Computed values

Crystal & System & Theory & Remark & Thermochemical threshold energy at 0 K [eV] \\
\hline
electron-impact cracking of SbH$_2$F gas to SbH$_2$⁺ + F + 2e⁻ & - & B2GP-PLYP-D3(BJ)//ωB97X-D3(BJ) & not checked against measurements & 12.91 \\
electron-attachment-induced fragmentation of vapor-phase CF$_2$CFCF$_2$ into CF$_2$CFCF⁻ and neutral F & parent molecule: pentafluoroallyl radical & CCSD(T)//ωB97X-D3(BJ) & not checked against measurements & 2.74 \\
gas-phase DEA reaction GeCl$_2$I$_2$ + e⁻ → GeCl$_2$I + I⁻ & - & CCSD(T)//ωB97X-D3(BJ) & not checked against measurements & -0.51 \\
gas-phase dissociative ionization e⁻ + Ru(iPrCp)2 → Ru(iPrCp) + iPrCp⁺ (rearranged) + 2 e⁻ & - & B2GP-PLYP-D3(BJ)//ωB97X-D3(BJ) & not checked against measurements & 13.39 \\
gas-phase dissociative ionization e⁻ + C6H5Cl → Ph⁺ + Cl + 2 e⁻ & parent molecule: chlorobenzene & PBE0-D3(BJ)//ωB97X-D3(BJ) & - & 12.39 \\
electron-impact cracking of BHF gas to BH⁺ + F + 2e⁻ & - & ωB97M-V//ωB97X-D3(BJ) & not checked against measurements & 16.03 \\
gas-phase ion-pair formation e⁻ + SiF(NMe2)2 → Si(NMe2)2⁺ + F⁻ + e⁻ & - & B2GP-PLYP-D3(BJ)//ωB97X-D3(BJ) & not checked against measurements & 8.69 \\
electron-attachment-induced fragmentation of vapor-phase MoO$_2$Br into MoOBr⁻ and neutral O & - & B2GP-PLYP-D3(BJ)//ωB97X-D3(BJ) & not checked against measurements; a ground state's spin is unsure & 5.01 \\